Calculated properties

With PET-MAD-S 1.6 (machine-learned potential), we obtain for Hf$_2$ZrSe$_4$S$_2$ [Cm] a bulk modulus K of 44 GPa.
Calculations on NbNi [P4/mmm] (cell parameters taken from NbPt) with TPSS yield a D(E) averaged from about 0.2 eV below to about 0.2 eV above E$_F$ of 1.036 states/eV per atom, a Fermi velocity averaged over the Fermi surface of 3.941 10⁵ m/s and a maximum local spin moment of 0.000 μ_B.
Calculations on Ba$_2$Zn$_2$Al [Immm] with PBEsol yield a formation enthalpy of -0.20 eV per atom.
Calculations on Be$_2$ZnCdS$_4$ [Pc] with HSEsol (remark: without LO-TO splitting) yield a top zone-centre optical mode of 583 cm^-1.